Computed values

At the DFT-r2SCAN level, TaVAl2 in P4/mmm, No. 123 shows an average Bader charge of Ta of -0.68 e, an average Bader charge of V of 0.45 e and an average Bader charge of Al of 0.11 e.
At the r2SCAN+rVV10 level, Y3GeTe2 in Immm, No. 71 shows an average Bader charge of Y of 1.70 e, an average Bader charge of Ge of -2.17 e and an average Bader charge of Te of -1.47 e.
At the DFT-r2SCAN level, Ca2Pt4CuGe3 in P-4m2 shows an average Bader charge of Ca of 1.46 e, an average Bader charge of Pt of -1.02 e, an average Bader charge of Cu of 0.17 e and an average Bader charge of Ge of 0.33 e.
At the r2SCAN+rVV10 level, V4SiTe4 in Pbam, No. 55 shows an average Bader charge of V of 0.96 e, an average Bader charge of Si of -1.20 e and an average Bader charge of Te of -0.66 e.
At the r2SCAN+rVV10 level, ZnGa2Te2S2 in C2, No. 5 shows an average Bader charge of Zn of 0.77 e, an average Bader charge of Ga of 0.99 e, an average Bader charge of Te of -0.47 e and an average Bader charge of S of -0.92 e.
At the DFT-r2SCAN level, TiV14Mo in Cmmm, No. 65 shows an average Bader charge of Ti of 0.87 e, an average Bader charge of V of 0.03 e and an average Bader charge of Mo of -1.28 e.
According to DFT-r2SCAN, Pr2(C2O4)(HPO3)2·4H2O in P-1, No. 2 has an average Bader charge of Pr of 2.37 e, an average Bader charge of H of 0.39 e, an average Bader charge of C of 1.76 e, an average Bader charge of P of 3.67 e and an average Bader charge of O of -1.39 e.
At the DFT-r2SCAN level, Hf10AgSb5 in I422, No. 97 shows an average Bader charge of Hf of 0.98 e, an average Bader charge of Ag of -1.55 e and an average Bader charge of Sb of -1.65 e.